First-principles data

## monoclinic ordered GeSe0.5Te0.5 (Pm)
r²SCAN+rVV10 results
ρ: 5.420 g cm⁻³
average distance from each atom to its closest neighbor: 2.625 Å

## rhombohedral Co4Ag3In3Sn2 (R3m)
PBEsol results
remark: not the ground state
ρ: 8.712 g cm⁻³
average distance from each atom to its closest neighbor: 2.551 Å
a-axis lattice constant: 4.267 Å
unit-cell edge length c: 41.39 Å
avg. NN distance at the Co site (8 neighbors): 2.607 Å

## orthorhombic Sn4N (Cmce)
r2SCAN results
ρ: 7.130 g cm⁻³
average distance from each atom to its closest neighbor: 2.441 Å
a-axis lattice constant: 6.945 Å
lattice constant b: 12.67 Å
unit-cell edge length c: 5.174 Å
mean first-shell distance at the Sn site: 2.435 Å

## hexagonal AsSb (P6_3/mmc)
r²SCAN+D3(BJ) results
ρ: 6.705 g cm⁻³
average distance from each atom to its closest neighbor: 2.910 Å
a-axis lattice constant: 3.925 Å
unit-cell edge length c: 7.301 Å
shortest distance between antimony and a neighbouring atom: 2.910 Å
experiment: AsSb (allemontite, R-3m): density 6 g/cm³

## trigonal Ba3OS2 (P-3m1), ordered, space group P3m1, 17% unlike pairs
HSE06 results
ρ: 4.782 g cm⁻³
average distance from each atom to its closest neighbor: 3.037 Å
a-axis lattice constant: 4.308 Å
unit-cell edge length c: 21.27 Å

## orthorhombic Y3Co3In (Cmcm)
r2SCAN results
ρ: 6.501 g cm⁻³
average distance from each atom to its closest neighbor: 2.602 Å
a-axis lattice constant: 4.308 Å
lattice constant b: 10.12 Å
unit-cell edge length c: 13.08 Å
avg. NN distance at the In site (4 neighbors): 2.734 Å

## NaPb2Fe2N3 (C2/c)
r2SCAN results
ρ: 6.498 g cm⁻³
average distance from each atom to its closest neighbor: 2.049 Å
a-axis lattice constant: 6.361 Å
lattice constant b: 13.04 Å
unit-cell edge length c: 7.594 Å
conventional unit-cell parameter β: 106.4 deg

## PrPtPdIn (P63mc)
PBEsol results
ρ: 11.33 g cm⁻³
average distance from each atom to its closest neighbor: 2.818 Å
a-axis lattice constant: 4.583 Å
unit-cell edge length c: 8.982 Å
avg. NN distance at the Pr site (8 neighbors): 3.025 Å

## rhombohedral Mg2HfGeO6 (R3), ordered, space group R3, 23% unlike pairs
HSE06 results
ρ: 6.257 g cm⁻³
average distance from each atom to its closest neighbor: 1.930 Å
a-axis lattice constant: 5.168 Å
unit-cell edge length c: 27.24 Å

## cubic Ti (Im-3m)
r2SCAN results
ρ: 4.620 g cm⁻³
average distance from each atom to its closest neighbor: 2.817 Å
a-axis lattice constant: 3.253 Å
avg. NN distance at the Ti site (8 neighbors): 2.817 Å
experiment: density 4.32 g/cm³ (β, high-temperature phase, measurement temperature unclear), a = 3.33 Å (β, bcc, phase stable above 900 C)

## Al4SbSe3 (I4/mmm)
r2SCAN results
ρ: 4.628 g cm⁻³
average distance from each atom to its closest neighbor: 2.737 Å
a-axis lattice constant: 5.512 Å
unit-cell edge length c: 11.02 Å
avg. NN distance at the Al site (6 neighbors): 2.756 Å

## tetragonal LuNiP2 (P4/nmm)
r2SCAN results
ρ: 7.899 g cm⁻³
average distance from each atom to its closest neighbor: 2.475 Å
a-axis lattice constant: 3.682 Å
unit-cell edge length c: 9.169 Å
avg. NN distance at the Ni site (8 neighbors): 2.423 Å

## C16H4Cl4Bi4 (P-1)
r²SCAN+D3(BJ) results
ρ: 4.091 g cm⁻³
average distance from each atom to its closest neighbor: 1.467 Å
a-axis lattice constant: 5.770 Å
lattice constant b: 7.802 Å
unit-cell edge length c: 11.38 Å
avg. NN distance at the Bi site (2 neighbors): 2.214 Å

## orthorhombic Pb4CdS5 (Immm)
HSE06 results
ρ: 7.226 g cm⁻³
average distance from each atom to its closest neighbor: 2.848 Å
a-axis lattice constant: 4.113 Å
lattice constant b: 5.924 Å
unit-cell edge length c: 20.78 Å
avg. NN distance at the S site (6 neighbors): 2.939 Å

## tetragonal V5Ta3 (P4/mmm)
r2SCAN results
ρ: 10.93 g cm⁻³
average distance from each atom to its closest neighbor: 2.652 Å
a-axis lattice constant: 3.107 Å
unit-cell edge length c: 12.55 Å
avg. NN distance at the Ta site (8 neighbors): 2.743 Å

## rhombohedral CaCu2In (R-3m)
r2SCAN results
ρ: 5.574 g cm⁻³
average distance from each atom to its closest neighbor: 2.663 Å
a-axis lattice constant: 4.444 Å
unit-cell edge length c: 14.74 Å
avg. NN distance at the In site (6 neighbors): 2.597 Å